Simulation summary

transition-state theory on optB88-vdW//r²SCAN+rVV10 run on clean TiN(100), reaction [C5H7O2]* + Mo(C6H6)2 → [C5H7O2]Mo(C6H6)* + C6H6 at a full inhibitor layer of acetylacetone (enol) (bound by Hacac → C5H7O2* + ½ H2; 3.4 per nm²), less one molecule per cell,, 1.78 nm² supercell, gas pressure 10 Pa (remark: not checked against measurements; a structure isn't fully relaxed; from a constrained structure, not a true saddle; the top may be a constrained point on the way into the layer; with estimated vibrations) finished: log10 of the reaction probability per surface collision at 250 °C = -14.1
transition-state theory with Eckart tunneling on ωB97M-V//ωB97X-D3(BJ) run on exchange reaction NbI5(g) + AlH(CH3)2(g) → NbHI4(g) + Al(CH3)2I(g) (remark: not checked against measurements; in ωB97M-V at 300 °C it's limited by collisions, so only an upper bound; overstated, as the saddle lies below the reactants) finished: log10(k∞/k_coll) at 100 °C = 0.0, log10(k∞/k_coll) at 200 °C = 0.0, log10(k∞/k_coll) at 300 °C = 0.0, log10(k∞/k_coll) at 400 °C = 0.0
transition-state theory with Eckart tunneling on ωB97M-V//ωB97X-D3(BJ) run on the gas-phase addition MoO2Cl2 + CH3OH → MoO(CH3O)(OH)Cl2 (remark: not checked against measurements; may be far slower at low pressure) finished: log10(k∞/k_coll) at 100 °C = -14.4, log10(k∞/k_coll) at 200 °C = -12.6, log10(k∞/k_coll) at 300 °C = -11.4, log10(k∞/k_coll) at 400 °C = -10.5
transition-state theory with Eckart tunneling on ωB97M-V//ωB97X-D3(BJ) run on vapor-phase abstraction reaction of ZrF4 with hydrogen atoms producing ZrF3 and HF (remark: not checked against measurements) finished: log10(k∞/k_coll) at 100 °C = -14.4, log10(k∞/k_coll) at 200 °C = -11.7, log10(k∞/k_coll) at 300 °C = -9.9, log10(k∞/k_coll) at 400 °C = -8.7
transition-state theory on r²SCAN+rVV10 run on clean (110) surface of tungsten, reaction C3H9Si* + H2O → C3H10Si + OH* at a full inhibitor layer of chlorotrimethylsilane (bound by SiMe3Cl → SiC3H9* + Cl*; 2.0 per nm²), 1.48 nm² supercell, gas pressure 10 Pa (remark: this method missed its lab check on layers' densities and losses; the products lie above the transition state) finished: log10 of the reaction probability per surface collision at 250 °C = -0.8
transition-state theory on ωB97M-V//r²SCAN+rVV10 run on a-SiO2 with a surface OH coverage of 4.1 per nm², reaction O-H* + Ru(EtCp)(NC4H4) → O-Ru(EtCp)* + pyrrole (Ru(EtCp)(NC4H4) = (ethylcyclopentadienyl)(pyrrolyl)ruthenium) at a full inhibitor layer of bis(dimethylamino)dimethylsilane (bound by SiMe2(NMe2)2 + H* → SiC4H12N* + C2H7N; 2.1 per nm²), less one molecule per cell,, 1.45 nm² supercell, gas pressure 10 Pa (remark: not checked against measurements; no saddle was found; one patch of a glass that a learned potential made; the products lie above the transition state; the reference layer relaxed to a lower form; the slab has a lower form; with estimated vibrations) finished: log10 of the reaction probability per surface collision at 250 °C = -12.0
transition-state theory with Eckart tunneling on ωB97M-V//ωB97X-D3(BJ) run on the gas-phase protolysis WH2Cp2 + N2H4 → WH2(NH2NH)Cp + CpH (remark: this method missed its lab check on rates) finished: log10(k∞/k_coll) at 100 °C = -26.9, log10(k∞/k_coll) at 200 °C = -22.4, log10(k∞/k_coll) at 300 °C = -19.4, log10(k∞/k_coll) at 400 °C = -17.2
transition-state theory on optB88-vdW//r²SCAN+rVV10 run on clean (0001) surface of ruthenium, reaction MoO2Cl2 → MoO2Cl* + Cl* at a full inhibitor layer of bis(dimethylamino)dimethylsilane (bound by SiMe2(NMe2)2 → SiC6H17N2* + ½ H2; 1.9 per nm²), less one molecule per cell,, 1.57 nm² supercell, gas pressure 10 Pa (remark: not checked against measurements; an upper limit; with estimated vibrations) finished: log10 of the reaction probability per surface collision at 400 °C = 0.0
transition-state theory with Eckart tunneling on ωB97M-V//ωB97X-D3(BJ) run on gas-phase ligand exchange Pt(CH3)3Cp + SiH2Cl2 → Pt(CH3)2CpCl + SiH2ClCH3 (remark: not checked against measurements; part of the path wasn't followed, so the barrier may be higher) finished: log10(k∞/k_coll) at 100 °C = -30.5, log10(k∞/k_coll) at 200 °C = -25.4, log10(k∞/k_coll) at 300 °C = -22.1, log10(k∞/k_coll) at 400 °C = -19.8
transition-state theory on HSE06-D3(BJ)//r²SCAN+rVV10 run on hydroxylated monoclinic ZrO2 (-111) surface with a bridging OH density of 4.5 nm⁻², reaction [C2H5O]* + MoO2Cl2 → Cl* + [C2H5O]MoO2Cl at a full inhibitor layer of ethanol (bound by EtOH + OH* → C2H5O* + H2O; 4.5 per nm²), 1.33 nm² supercell, gas pressure 10 Pa (remark: not checked against measurements; no saddle was found; the products lie above the transition state; with estimated vibrations) finished: log10 of the reaction probability per surface collision at 400 °C = 0.0
transition-state theory with Eckart tunneling on ωB97M-V//ωB97X-D3(BJ) run on gas-phase silylation reaction NbF5 + SiH2Cl2 → Nb(SiHCl2)F4 + HF (remark: not checked against measurements) finished: log10(k∞/k_coll) at 100 °C = -29.2, log10(k∞/k_coll) at 200 °C = -24.1, log10(k∞/k_coll) at 300 °C = -20.7, log10(k∞/k_coll) at 400 °C = -18.3
transition-state theory with Eckart tunneling on ωB97M-V//ωB97X-D3(BJ) run on gas-phase ligand exchange Ru(Me-amd)2(CO)2 + SiH2Cl2 → Ru(Me-amd)Cl(CO)2 + SiH2ClN(C(CH3)(NCH3))(CH3), Me-amd: N,N'-dimethylacetamidinate (remark: not checked against measurements; overstated, as the saddle lies below the reactants) finished: log10(k∞/k_coll) at 100 °C = -8.2, log10(k∞/k_coll) at 200 °C = -8.0, log10(k∞/k_coll) at 300 °C = -7.8, log10(k∞/k_coll) at 400 °C = -7.6
transition-state theory with Eckart tunneling on ωB97M-V//ωB97X-D3(BJ) run on the gas-phase abstraction AlH(CH3)2 + NH2 → Al(CH3)2 + NH3 (remark: in ωB97M-V at 300 °C it's limited by collisions, so only an upper bound; overstated, as the saddle lies below the reactants) finished: log10(k∞/k_coll) at 100 °C = 0.0, log10(k∞/k_coll) at 200 °C = 0.0, log10(k∞/k_coll) at 300 °C = 0.0, log10(k∞/k_coll) at 400 °C = 0.0
transition-state theory with Eckart tunneling on ωB97M-V//ωB97X-D3(BJ) run on gas-phase reaction Al(CH3CH(CH3)O)(CH3)2 + SiH3OSiOSiH3 → Al(Si(CH3)(OSiH3)2)(CH3CH(CH3)O)(CH3), second reactant: a molecular model of a twofold Si, which is a silylene; surface modeled: silica (remark: not checked against measurements; overstated, as the saddle lies below the reactants) finished: log10(k∞/k_coll) at 100 °C = -4.5, log10(k∞/k_coll) at 200 °C = -5.2, log10(k∞/k_coll) at 300 °C = -5.5, log10(k∞/k_coll) at 400 °C = -5.8
transition-state theory on rev-vdW-DF2//r²SCAN+rVV10 run on a-Al2O3 with a surface OH coverage of 7.2 per nm², reaction [C2H5O]* + Mo(NtBu)2(NMe2)2 → NMe2* + [C2H5O]Mo(NtBu)2(NMe2) (Mo(NtBu)2(NMe2)2 = bis(tert-butylimido)bis(dimethylamido)molybdenum) at a full inhibitor layer of ethanol (bound by EtOH + OH* → C2H5O* + H2O; 5.4 per nm²), 1.11 nm² supercell, gas pressure 10 Pa (remark: not checked against measurements; from a constrained structure, not a true saddle; one patch of a glass that a learned potential made; the constraint may raise the top; the products lie above the transition state; the slab has a lower form; with estimated vibrations) finished: log10 of the reaction probability per surface collision at 250 °C = -22.9
transition-state theory with Eckart tunneling on ωB97M-V//ωB97X-D3(BJ) run on gas-phase addition of HCHO to MoO2I2 to form Mo(HCOO)(OH)I2 (remark: not checked against measurements; needs a change of spin, so may be far slower; may be far slower at low pressure; a path in another spin may be far faster) finished: decadic logarithm of the fraction of reactive collisions for the singlet pathway in the infinite-pressure limit at 100 °C = -35.6, decadic logarithm of the fraction of reactive collisions for the singlet pathway in the infinite-pressure limit at 200 °C = -29.9, decadic logarithm of the fraction of reactive collisions for the singlet pathway in the infinite-pressure limit at 300 °C = -25.9, decadic logarithm of the fraction of reactive collisions for the singlet pathway in the infinite-pressure limit at 400 °C = -23.1
transition-state theory on HSE06-D3(BJ)//r²SCAN+rVV10 run on a-Si3N4 slab terminated by NH2 (4.3 nm⁻²) and NH (4.3 nm⁻²), reaction Ru(PhEt)(Et-chd) → Ru(PhEt)* + Et-chd (Ru(PhEt)(Et-chd) = (1-ethyl-1,4-cyclohexadiene)(ethylbenzene)ruthenium) at a full inhibitor layer of acetic acid (bound by AcOH + NH2* → C2H3O2* + NH3; 4.3 per nm²), less one molecule per cell,, 1.16 nm² supercell, gas pressure 10 Pa (remark: not checked against measurements; from a constrained structure, not a true saddle; its edge-sharing tetrahedra may be unusually reactive; one patch of a glass that a learned potential made; the slab has a lower form; with estimated vibrations) finished: log10 of the reaction probability per surface collision at 250 °C = -16.4
transition-state theory with Eckart tunneling on ωB97M-V//ωB97X-D3(BJ) run on the gas-phase insertion Si(CH3)3(N(CH3)2) + SiCl2 → CH3N(CH3)Si(CH3)2SiCl2CH3 (remark: this method missed its lab check on rates; may be far slower at low pressure) finished: log10(k∞/k_coll) at 100 °C = -20.0, log10(k∞/k_coll) at 200 °C = -17.3, log10(k∞/k_coll) at 300 °C = -15.5, log10(k∞/k_coll) at 400 °C = -14.2
transition-state theory on r²SCAN+rVV10 run on bare Si(100), with buckled dimers (p(2×2)), reaction SnCl4 → SnCl3* + Cl*, 1.18 nm² cell, gas at 10 Pa (remark: this method missed its lab check on sticking probabilities; a lower, reacted state exists; an upper limit; no saddle was found) finished: log10 of the reaction probability per surface collision at 250 °C = 0.0
transition-state theory with Eckart tunneling on ωB97M-V//ωB97X-D3(BJ) run on exchange reaction WF6(g) + TiCl4(g) → WClF5(g) + TiCl3F(g) (remark: not checked against measurements) finished: log10(k∞/k_coll) at 100 °C = -13.9, log10(k∞/k_coll) at 200 °C = -12.1, log10(k∞/k_coll) at 300 °C = -10.9, log10(k∞/k_coll) at 400 °C = -10.1
transition-state theory on r²SCAN+rVV10 run on model native oxide of W: a-WO3, 4.1 OH nm⁻², reaction O-H* + SiMe3(NMe2) → O-SiMe3* + HNMe2 (SiMe3(NMe2) = (dimethylamino)trimethylsilane), 1.46 nm² supercell, gas pressure 10 Pa (remark: this method missed its lab check on sticking probabilities; a higher saddle may lie on the way; a lower path may exist; no saddle was found; one patch of a glass that a learned potential made; with estimated vibrations) finished: log10 of the reaction probability per surface collision at 250 °C = 0.0
transition-state theory on rev-vdW-DF2//r²SCAN+rVV10 run on non-crystalline RuO2 skin on Ru(0001) carrying 3.8 OH groups per nm² (native oxide of ruthenium, modelled), reaction Ru(tmm)(CO)3 → Ru(tmm)(CO)2* + CO (Ru(tmm)(CO)3 = tricarbonyl(trimethylenemethane)ruthenium), 1.57 nm² supercell, gas pressure 10 Pa (remark: this method missed its lab check on sticking probabilities; its electronic state is in doubt; one patch of a glass that a learned potential made; other bonds change too; with estimated vibrations) finished: log10 of the reaction probability per surface collision at 250 °C = -11.4
transition-state theory with Eckart tunneling on ωB97M-V//ωB97X-D3(BJ) run on the gas-phase reaction SiCl(CH3)3 + cyclo[OSiH2OSiH2] → Si(CH3)3(OSiH2OSiH2Cl), second reactant: a molecular model of a siloxane ring of two Si; surface modeled: silica (remark: not checked against measurements) finished: log10(k∞/k_coll) at 100 °C = -15.0, log10(k∞/k_coll) at 200 °C = -13.0, log10(k∞/k_coll) at 300 °C = -11.7, log10(k∞/k_coll) at 400 °C = -10.7
transition-state theory with Eckart tunneling on ωB97M-V//ωB97X-D3(BJ) run on gas-phase reaction Hf(N(CH3)2)3Cp + SiH3OH → Hf(N(CH3)2)2(OSiH3)Cp + HN(CH3)2, second reactant: a molecular model of a lone silanol, in its smallest model; surface modeled: silica (remark: not checked against measurements; overstated, as the saddle lies below the reactants) finished: log10(k∞/k_coll) at 100 °C = -3.2, log10(k∞/k_coll) at 200 °C = -3.9, log10(k∞/k_coll) at 300 °C = -4.4, log10(k∞/k_coll) at 400 °C = -4.8
transition-state theory on ωB97M-V//r²SCAN+rVV10 run on a-HfO2 with a surface OH coverage of 6.7 per nm², reaction [C4H9O3P]H* + Hf(OtBu)4 → [C4H9O3P]Hf(OtBu)3* + tBuOH (Hf(OtBu)4 = tetrakis(tert-butoxo)hafnium) at a full inhibitor layer of butylphosphonic acid (bound by BuPO3H2 + OH* → PC4H10O3* + H2O; 3.3 per nm²), less one molecule per cell,, 1.19 nm² supercell, gas pressure 10 Pa (remark: not checked against measurements; one patch of a glass that a learned potential made; with estimated vibrations) finished: log10 of the reaction probability per surface collision at 250 °C = -4.1
transition-state theory on rev-vdW-DF2//r²SCAN+rVV10 run on bare C54-TiSi2(001) slab, reaction MoOF4 → MoOF3* + F*, 1.57 nm² supercell, gas pressure 10 Pa (remark: this method missed its lab check on sticking probabilities; a lower, reacted state exists; an upper limit; no saddle was found; the slab has a lower form) finished: log10 of the reaction probability per surface collision at 250 °C = 0.0
transition-state theory with Eckart tunneling on ωB97M-V//ωB97X-D3(BJ) (ωB97X-V for some structures) run on gas-phase oxidative addition MoCp(CO)(NO) + SiH2Cl2 → Mo(SiH2Cl)CpCl(CO)(NO) (remark: this method missed its lab check on rates; overstated, as the saddle lies below the reactants; may be far slower at low pressure) finished: log10(k∞/k_coll) at 100 °C = 0.0, log10(k∞/k_coll) at 200 °C = -0.2, log10(k∞/k_coll) at 300 °C = -1.0, log10(k∞/k_coll) at 400 °C = -1.7
transition-state theory on HSE06-D3(BJ)//r²SCAN+rVV10 run on a-Ta2O5 with a surface OH coverage of 4.7 per nm², reaction [C6H6N]* + MoCl5 → Cl* + [C6H6N]MoCl4 at a full inhibitor layer of aniline (bound by aniline + OH* → C6H6N* + H2O; 3.9 per nm²), less one molecule per cell,, 1.27 nm² supercell, gas pressure 10 Pa (remark: not checked against measurements; an unconfirmed saddle; one patch of a glass that a learned potential made; the slab has a lower form; with estimated vibrations) finished: log10 of the reaction probability per surface collision at 400 °C = -0.1
transition-state theory with Eckart tunneling on ωB97M-V//ωB97X-D3(BJ) run on gas-phase oxidative-addition reaction [Rh(acac)(CO)] + H2O → [RhH(acac)(OH)(CO)], acac: acetylacetonate (remark: this method missed its lab check on rates; may be far slower at low pressure) finished: log10(k∞/k_coll) at 100 °C = -7.1, log10(k∞/k_coll) at 200 °C = -6.6, log10(k∞/k_coll) at 300 °C = -6.2, log10(k∞/k_coll) at 400 °C = -5.9
transition-state theory on optB88-vdW//r²SCAN+rVV10 run on Cu2O(100) surface bearing 5.6 bridging OH groups per nm², representing the native oxide of copper, reaction O-H* + MoCl5 → O-MoCl4* + HCl at a full inhibitor layer of butylphosphonic acid (bound by BuPO3H2 + OH* → PC4H10O3* + H2O; 5.6 per nm²), less one molecule per cell,, 1.43 nm² supercell, gas pressure 10 Pa (remark: not checked against measurements; a higher saddle may lie on the way; a surface atom is drawn up, over an unknown barrier; an unconfirmed saddle; the reference layer relaxed to a lower form; with estimated vibrations) finished: log10 of the reaction probability per surface collision at 400 °C = -7.2
transition-state theory with Eckart tunneling on ωB97M-V//ωB97X-D3(BJ) run on gas-phase reaction CH3CH2OH + cyclo[OSiH2OSiH2] → CH3CH2OSiH2OSiH2OH, second reactant: a molecular model of a siloxane ring of two Si; surface modeled: silica (remark: not checked against measurements) finished: log10(k∞/k_coll) at 100 °C = -8.4, log10(k∞/k_coll) at 200 °C = -7.8, log10(k∞/k_coll) at 300 °C = -7.3, log10(k∞/k_coll) at 400 °C = -7.0
transition-state theory with Eckart tunneling on ωB97M-V//ωB97X-D3(BJ) run on insertion channel of the gas-phase SiH2 + SiHCl3 reaction leading to SiH2ClSiHCl2 (remark: this method missed its lab check on rates; overstated, as the saddle lies below the reactants; may be far slower at low pressure) finished: log10(k∞/k_coll) at 100 °C = -2.4, log10(k∞/k_coll) at 200 °C = -2.8, log10(k∞/k_coll) at 300 °C = -3.0, log10(k∞/k_coll) at 400 °C = -3.2